Q: What does DFT-LDA give for a (10-10)-oriented surface of Sr6Pt2Pd in #162 (12.7 Å film) (remark: doubtful)?
A: The D(E) averaged from about 0.2 eV below to about 0.2 eV above E_F is 0.446 states/eV per atom.

Task: estimate the DFT (PBEsol) result for a (110)-oriented surface of rutile vanadium dioxide in #136 (9.6 Å film).
Answer: D(E) averaged from about 0.2 eV below to about 0.2 eV above E_F 0.384 states/eV per atom, spin polarization ratio near the Fermi energy 79.04 % and max. atomic spin moment m_s 1.267 μB